Ca3LaPt8 in P1, neutral Ca vacancy (next to 3 Ca, 1 La and 12 Pt), 36-atom cell, from the pure elements by r2SCAN+SOC (remark: doubtful: it includes the strain energy of another functional's geometry) => formation energy E_f 2.2 eV
Zn3CdS3Se in Amm2, neutral S vacancy defect (next to 1 Cd and 3 Zn), 32-site supercell, all Δμ = 0 relative to the elemental phases by PET-MAD-S 1.6 (machine-learned potential) => formation energy E_f 3.0 eV
Ga4CuAu3Sr2 in C222, neutral native Cu interstitial, 30-site supercell, all Δμ = 0 relative to the elemental phases by HSE06 (remark: doubtful: it includes the strain energy of another functional's geometry) => formation energy E_f 0.9 eV
Pt9Ti2Zr in P4/mmm, neutral Pt vacancy defect (site 3 of 4), 24-site supercell, all Δμ = 0 relative to the elemental phases by SevenNet-l3i5 (machine-learned potential) => formation energy E_f 1.9 eV
TcNa4O5 in I4, neutral Na vacancy defect, 30-site supercell, all Δμ = 0 relative to the elemental phases by MACE-MPA-0 (machine-learned potential) => formation energy E_f 1.7 eV
Ru4NbY3 in P4/mmm, neutral Ru vacancy defect (9-fold site), 32-site supercell, all Δμ = 0 relative to the elemental phases by r²SCAN => formation energy E_f 1.8 eV
scandium(III) sulfide in R-3, neutral Sc vacancy defect (site 3 of 3), S-rich case, periodic cell with 30 atoms by MACE-MPA-0 (machine-learned potential) => formation energy E_f 2.9 eV
Sn3IrCa in I4mm, neutral native Sn interstitial, 25-site supercell, all Δμ = 0 relative to the elemental phases by PET-MAD-S 1.6 (machine-learned potential) => formation energy E_f 1.3 eV
W5Ta in C2/m, neutral W vacancy defect (site 3 of 3), Ta-rich case, periodic cell with 36 atoms by GGA-PBEsol => formation energy E_f 4.1 eV
SnPd2 in P-62m, neutral Pd vacancy defect (13-fold site), Sn-rich case, periodic cell with 27 atoms by HSE06 (remark: doubtful: it includes the strain energy of another functional's geometry) => formation energy E_f 0.5 eV
In8Te3Se4S in P3m1, neutral Te vacancy (site 3 of 3), 48-atom cell, from the pure elements by r2SCAN+D3(BJ) => formation energy E_f 1.8 eV
Mg2Ba2Sb2O in P6_3/mmc, neutral O vacancy defect, 42-site supercell, all Δμ = 0 relative to the elemental phases by GGA-PBEsol => formation energy E_f 5.4 eV
AuLi2Ge in F-43m, neutral Au-on-Li antisite defect (next to 4 Ge and 4 Li), 32-site supercell, all Δμ = 0 relative to the elemental phases by r²SCAN => formation energy E_f 1.2 eV
Hf2S3Se in P2_1/m, neutral H at an interstitial site, 24-site supercell, all Δμ = 0 relative to the elemental phases by BEEF-vdW (remark: doubtful: it includes the strain energy of another functional's geometry) => formation energy E_f 1.1 eV
Ge11Si5 in P3m1, neutral Ge vacancy defect (site 11 of 11), Si-rich case, periodic cell with 48 atoms by r²SCAN => formation energy E_f 2.8 eV
Al8PAs5Sb2 in Pm, neutral native Al interstitial, 48-site supercell, all Δμ = 0 relative to the elemental phases by MS-B86bl (remark: doubtful: it includes the strain energy of another functional's geometry) => formation energy E_f 3.0 eV